First-principles data

formula & system & theory & remark & charge state stable throughout the band gap of GaAs [e] \\
\hline
ordinary As-As bond with 2 additional fluorine atoms close to the interface between an Al2O3 overlayer and As-terminated GaAs(001) & 1.0 Å into the GaAs from interface 1, the upper As-terminated (001) face of GaAs against Al2O3 & HISS & one site in one model; shallow levels aren't counted; the passivant doesn't stay bonded at the defect; the defect moves or rebonds away from this site & -2 \\
an O vacancy near the interface of HfO2 on Ga-terminated GaAs(001) & 5.7 Å into the amorphous HfO2 from interface 2, the lower cation-terminated (001) face of GaAs against HfO2, at a site bonded to 3 Hf & HISS & one site in one model; shallow levels aren't counted & 1 \\